[PBEsol on HSE06 geometries] cassiterite (O₂Sn), O-site N complexed with an O monovacancy, charge +2, spin 1/2, about C2v symmetry, nucleus: Sn with 5 O at 2.03 to 2.06 Å and 1 N at 2.25 Å, 2.25 Å from the atom with the most spin (remark: the isotropic part lacks core polarization): a_iso(¹¹⁹Sn) = 148 MHz, A_dip(¹¹⁹Sn) (A∥ = A_iso + 2A_dip) = 4.78 MHz